First-principles data

CeCu2NpO2S2 (P4mm, #99) by r2SCAN => sulfur 3p occupation number per atom 4.8, occupied S 3p band centre relative to the VBM -5.22 eV
Ag3BiO3 (I4_1, #80) by r2SCAN => silver 4d occupation number per atom 9.8, occupied Ag 4d band centre relative to the VBM -3.20 eV, bismuth 6s occupation number per atom 1.7, occupied Bi 6s band centre relative to the VBM -8.84 eV, bismuth 6p occupation number per atom 1.5, occupied Bi 6p band centre relative to the VBM -3.99 eV
Zr2ZnIn5 (Pbam, #55) by r2SCAN => zirconium 4d occupation number per atom 3.4, centroid of the occupied Zr 4d PDOS (E_F = 0) -2.33 eV, zinc 3d occupation number per atom 10, centroid of the occupied Zn 3d PDOS (E_F = 0) -7.90 eV, indium 5s occupation number per atom 1.1, centroid of the occupied In 5s PDOS (E_F = 0) -6.36 eV
PbVF6 (P-1, #2) by r²SCAN+U => fluorine 2p occupation number per atom 5.5, occupied F 2p band centre relative to the VBM -4.24 eV
monoclinic Ba2CuSi2O7 by r2SCAN => barium 5p occupation number per atom 5.9, occupied Ba 5p band centre relative to the VBM -11.03 eV, copper 3d occupation number per atom 9.2, occupied Cu 3d band centre relative to the VBM -1.65 eV, silicon 3p occupation number per atom 0.9, occupied Si 3p band centre relative to the VBM -4.50 eV
RbEu2I5 (P21/c) by r²SCAN+rVV10 => rubidium 4p occupation number per atom 6.0, occupied Rb 4p band centre relative to the VBM -12.42 eV, europium 5d occupation number per atom 1.3, europium 4f occupation number per atom 7.0, occupied Eu 4f band centre relative to the VBM -0.19 eV, iodine 5p occupation number per atom 5.4
Ru2InP (Pmmn, #59) by r2SCAN => phosphorus 3p occupation number per atom 3.2, centroid of the occupied P 3p PDOS (E_F = 0) -5.58 eV
RbEu2F8 (C2/m) by r2SCAN => rubidium 4p occupation number per atom 6.0, centroid of the occupied Rb 4p PDOS (E_F = 0) -6.55 eV, europium 5d occupation number per atom 1.0, centroid of the occupied Eu 5d PDOS (E_F = 0) -2.64 eV, europium 4f occupation number per atom 5.9, centroid of the occupied Eu 4f PDOS (E_F = 0) -1.27 eV
Zr6TiAs2 (P-62m) by r2SCAN => zirconium 4d occupation number per atom 3.1, centroid of the occupied Zr 4d PDOS (E_F = 0) -1.67 eV, titanium 3d occupation number per atom 3.0, centroid of the occupied Ti 3d PDOS (E_F = 0) -1.32 eV, arsenic 4s occupation number per atom 1.5, centroid of the occupied As 4s PDOS (E_F = 0) -11.69 eV
Hf2TaRu5B2 (P4/mbm, #127) by r2SCAN => hafnium 5d occupation number per atom 2.8, centroid of the occupied Hf 5d PDOS (E_F = 0) -2.63 eV, tantalum 5d occupation number per atom 3.7, centroid of the occupied Ta 5d PDOS (E_F = 0) -2.93 eV, ruthenium 4d occupation number per atom 7.3, centroid of the occupied Ru 4d PDOS (E_F = 0) -2.70 eV
Ir12In2Si7 (P-6) by r2SCAN => silicon 3p occupation number per atom 2.7, centroid of the occupied Si 3p PDOS (E_F = 0) -5.08 eV
LaMg2SnSi (I4mm, #107) by r2SCAN => lanthanum 5d occupation number per atom 2.3, centroid of the occupied La 5d PDOS (E_F = 0) -2.02 eV, lanthanum 4f occupation number per atom 0.2, centroid of the occupied La 4f PDOS (E_F = 0) -1.28 eV, tin 5s occupation number per atom 1.5, centroid of the occupied Sn 5s PDOS (E_F = 0) -7.68 eV